DFT results

HSE06 run on O on C's site near the interface of SiO2 on 4H-SiC(11-20), 2.5 Å into the 4H-SiC from interface 1 (remark: one site in one model; shallow levels aren't counted) finished: thermodynamically stable charge state with EF at the 4H-SiC valence band maximum = 1 e, most stable charge state when EF lies at the CBM of 4H-SiC = 0.00 e